Calculated properties

[HSE06 on r2SCAN+rVV10 geometries] substitutional O on the N site at the 180° domain wall lying in the (10-10) plane of wurtzite AlN, the zigzag inversion boundary IDB*, charge +1, one defect per 93 Å² of wall, wall moving held flat (remark: not checked against measurements; uncorrected for its images' field, which can attract the wall): easier-direction activation barrier for a domain-wall step across the defect = 2.879 eV, barrier to the wall stepping through the defect in the less favourable direction = 3.095 eV, highest overall energy barrier for domain-wall motion past the defect in the easier direction = 3.213 eV, largest overall uphill energy for the domain wall to get past the defect, harder of the two directions = 3.244 eV
[r2SCAN+rVV10] wurtzite AlN with a nitrogen vacancy at a 180° domain wall on the (11-20) plane, the armchair inversion boundary, charge +3, one defect per 107 Å² of wall, wall moving held flat (remark: not checked against measurements; uncorrected for its images' field, which can attract the wall): easier-direction activation barrier for a domain-wall step across the defect = 1.634 eV, barrier to the wall stepping through the defect in the less favourable direction = 1.634 eV, highest overall energy barrier for domain-wall motion past the defect in the easier direction = 2.455 eV, largest overall uphill energy for the domain wall to get past the defect, harder of the two directions = 2.687 eV
[r2SCAN on r2SCAN+rVV10 geometries] Y_Hf–V_O complex at the 180° (010) domain wall in orthorhombic Pca2_1 HfO2, with the tetragonal pattern reversed and the polar layers in register, which is locally Pbca, charge +1, defect at (0, 0, 0) and (0.25, -0.25, 0.25) of the non-polar parent's cell, 3-fold O site, one defect per 53 Å² of wall, wall moving with oxygen crossing the cation plane (remark: not checked against measurements; uncorrected for its images' field, which can attract the wall): easier-direction activation barrier for a domain-wall step across the defect = 0.982 eV, barrier to the wall stepping through the defect in the less favourable direction = 1.073 eV, highest overall energy barrier for domain-wall motion past the defect in the easier direction = 1.043 eV, largest overall uphill energy for the domain wall to get past the defect, harder of the two directions = 1.073 eV
[LDA on r2SCAN+rVV10 geometries] W_Zr at the 180° domain wall on (010) in polar orthorhombic ZrO2 (space group Pca2_1), with the tetragonal pattern reversed and the polar layers in register, which is locally Pbca, charge +2, defect at (0, 0, 0) of the non-polar parent's cell, one defect per 54 Å² of wall, wall moving with oxygen crossing the cation plane (remark: not checked against measurements; uncorrected for its images' field, which can attract the wall): easier-direction activation barrier for a domain-wall step across the defect = 0.909 eV, barrier to the wall stepping through the defect in the less favourable direction = 0.926 eV, highest overall energy barrier for domain-wall motion past the defect in the easier direction = 0.972 eV, largest overall uphill energy for the domain wall to get past the defect, harder of the two directions = 0.974 eV
[LDA on r2SCAN+rVV10 geometries] substitutional Y on the Ga site at the 180° domain wall lying in the (21-30) plane of wurtzite GaN, an IDB* with a kink every 2½ cells, whose step moves those kinks, charge 0, one defect per 87 Å² of wall (remark: not checked against measurements): easier-direction activation barrier for a domain-wall step across the defect = 0.836 eV, barrier to the wall stepping through the defect in the less favourable direction = 0.849 eV, highest overall energy barrier for domain-wall motion past the defect in the easier direction = 1.323 eV, largest overall uphill energy for the domain wall to get past the defect, harder of the two directions = 1.403 eV, Eb of the pristine domain wall (same wall area) = 1.146 eV
[r2SCAN on r2SCAN+rVV10 geometries] substitutional Ti on the Zn site at the 180° domain wall lying in the (21-30) plane of wurtzite ZnO, an IDB* with a kink every 2½ cells, whose step moves those kinks, charge +2, one defect per 89 Å² of wall (remark: not checked against measurements; uncorrected for its images' field, which can attract the wall): easier-direction activation barrier for a domain-wall step across the defect = 0.202 eV, barrier to the wall stepping through the defect in the less favourable direction = 0.208 eV, highest overall energy barrier for domain-wall motion past the defect in the easier direction = 0.630 eV, largest overall uphill energy for the domain wall to get past the defect, harder of the two directions = 0.631 eV
[r2SCAN+rVV10] Zr_Hf at the 180° domain wall on (010) in polar orthorhombic Hf0.5Zr0.5O2 (space group Pca2_1), with the tetragonal pattern reversed and the polar layers in register, which is locally Pbca, cations ordered in planes that alternate along c, charge 0, defect at (0, 0, 0) of the non-polar parent's cell, one defect per 53 Å² of wall, wall moving with oxygen crossing the cation plane (remark: not checked against measurements): easier-direction activation barrier for a domain-wall step across the defect = 0.741 eV, barrier to the wall stepping through the defect in the less favourable direction = 0.748 eV, highest overall energy barrier for domain-wall motion past the defect in the easier direction = 0.749 eV, largest overall uphill energy for the domain wall to get past the defect, harder of the two directions = 0.751 eV, Eb of the pristine domain wall (same wall area) = 0.743 eV
[r2SCAN+rVV10] substitutional O on the N site at the 180° domain wall lying in the (10-10) plane of wurtzite GaN, the zigzag inversion boundary IDB*, charge +1, one defect per 99 Å² of wall, wall moving held flat (remark: not checked against measurements; the path didn't fully converge; uncorrected for its images' field, which can attract the wall): easier-direction activation barrier for a domain-wall step across the defect = 3.124 eV, barrier to the wall stepping through the defect in the less favourable direction = 3.400 eV, highest overall energy barrier for domain-wall motion past the defect in the easier direction = 3.639 eV, largest overall uphill energy for the domain wall to get past the defect, harder of the two directions = 3.651 eV
[HSE06 on r2SCAN+rVV10 geometries] Er_Hf at the 180° domain wall on (010) in polar orthorhombic Hf0.5Zr0.5O2 (space group Pca2_1), with the tetragonal pattern reversed and the polar layers in register, which is locally Pbca, cations ordered in planes that alternate along c, charge -1, defect at (0, 0, 0) of the non-polar parent's cell, one defect per 53 Å² of wall, wall moving with oxygen crossing the cation plane (remark: not checked against measurements; uncorrected for its images' field, which can attract the wall): easier-direction activation barrier for a domain-wall step across the defect = 0.962 eV, barrier to the wall stepping through the defect in the less favourable direction = 0.988 eV, highest overall energy barrier for domain-wall motion past the defect in the easier direction = 0.962 eV, largest overall uphill energy for the domain wall to get past the defect, harder of the two directions = 0.988 eV
[r2SCAN on r2SCAN+rVV10 geometries] substitutional Hf on the Ga site at the 180° domain wall lying in the (21-30) plane of wurtzite GaN, an IDB* with a kink every 2½ cells, whose step moves those kinks, charge +1, one defect per 87 Å² of wall (remark: not checked against measurements; uncorrected for its images' field, which can attract the wall): easier-direction activation barrier for a domain-wall step across the defect = 0.805 eV, barrier to the wall stepping through the defect in the less favourable direction = 0.810 eV, highest overall energy barrier for domain-wall motion past the defect in the easier direction = 1.247 eV, largest overall uphill energy for the domain wall to get past the defect, harder of the two directions = 1.271 eV
[r2SCAN on r2SCAN+rVV10 geometries] substitutional Y on the Al site at the 180° domain wall lying in the (10-10) plane of wurtzite AlN, the zigzag inversion boundary IDB*, at +2% biaxial strain across the polar axis, charge 0, one defect per 93 Å² of wall, wall moving held flat (remark: not checked against measurements): easier-direction activation barrier for a domain-wall step across the defect = 2.591 eV, barrier to the wall stepping through the defect in the less favourable direction = 2.789 eV, highest overall energy barrier for domain-wall motion past the defect in the easier direction = 2.682 eV, largest overall uphill energy for the domain wall to get past the defect, harder of the two directions = 2.789 eV, Eb of the pristine domain wall (same wall area) = 2.541 eV
[HSE06 on r2SCAN+rVV10 geometries] a vacancy of O at the 180° domain wall on (010) in polar orthorhombic (Pca21) HfO2, with the tetragonal pattern reversed and the polar layers in register, which is locally Pbca, charge 0, defect at (0.25, 0.75, 0.25) of the non-polar parent's cell, 3-fold O site, one defect per 53 Å² of wall, wall moving with oxygen crossing the cation plane (remark: not checked against measurements): easier-direction activation barrier for a domain-wall step across the defect = 0.839 eV, barrier to the wall stepping through the defect in the less favourable direction = 0.891 eV, highest overall energy barrier for domain-wall motion past the defect in the easier direction = 0.971 eV, largest overall uphill energy for the domain wall to get past the defect, harder of the two directions = 0.984 eV, Eb of the pristine domain wall (same wall area) = 0.930 eV
[HSE06 on r2SCAN+rVV10 geometries] Nb_Ta defect at the (11-20) 180° domain wall in R3c LiTaO3, the Y wall, charge 0, defect at (0.5, 0.5, 0.5) of the non-polar parent's rhombohedral cell, one defect per 81 Å² of wall (remark: not checked against measurements): easier-direction activation barrier for a domain-wall step across the defect = 0.124 eV, barrier to the wall stepping through the defect in the less favourable direction = 0.125 eV, highest overall energy barrier for domain-wall motion past the defect in the easier direction = 0.160 eV, largest overall uphill energy for the domain wall to get past the defect, harder of the two directions = 0.162 eV, Eb of the pristine domain wall (same wall area) = 0.099 eV
[r2SCAN+rVV10] H_O at the 180° domain wall on (010) in polar orthorhombic Hf0.5Zr0.5O2 (space group Pca2_1), with the tetragonal pattern kept and the polar layers in register, cations ordered in planes that alternate along c, charge +1, defect at (0.25, 0.75, 0.25) of the non-polar parent's cell, 3-fold O site, one defect per 53 Å² of wall, wall moving with oxygen staying in its cation tetrahedron (remark: not checked against measurements; uncorrected for its images' field, which can attract the wall): easier-direction activation barrier for a domain-wall step across the defect = 0.046 eV, barrier to the wall stepping through the defect in the less favourable direction = 0.087 eV, highest overall energy barrier for domain-wall motion past the defect in the easier direction = 0.205 eV, largest overall uphill energy for the domain wall to get past the defect, harder of the two directions = 0.230 eV
[LDA on r2SCAN+rVV10 geometries] Gd_Hf at the 180° domain wall on (010) in polar orthorhombic HfO2 (space group Pca2_1), with the tetragonal pattern reversed and the polar layers in register, which is locally Pbca, charge -1, defect at (0, 0, 0) of the non-polar parent's cell, one defect per 53 Å² of wall, wall moving with oxygen crossing the cation plane (remark: not checked against measurements; uncorrected for its images' field, which can attract the wall): easier-direction activation barrier for a domain-wall step across the defect = 0.864 eV, barrier to the wall stepping through the defect in the less favourable direction = 0.923 eV, highest overall energy barrier for domain-wall motion past the defect in the easier direction = 0.931 eV, largest overall uphill energy for the domain wall to get past the defect, harder of the two directions = 0.977 eV
[LDA on r2SCAN+rVV10 geometries] Sr_Hf at the 180° domain wall on (010) in polar orthorhombic HfO2 (space group Pca2_1), with the tetragonal pattern reversed and the polar layers in register, which is locally Pbca, charge -2, defect at (0, 0, 0) of the non-polar parent's cell, one defect per 106 Å² of wall, wall moving with oxygen crossing the cation plane (remark: not checked against measurements; uncorrected for its images' field, which can attract the wall): easier-direction activation barrier for a domain-wall step across the defect = 1.517 eV, barrier to the wall stepping through the defect in the less favourable direction = 1.631 eV, highest overall energy barrier for domain-wall motion past the defect in the easier direction = 1.678 eV, largest overall uphill energy for the domain wall to get past the defect, harder of the two directions = 1.774 eV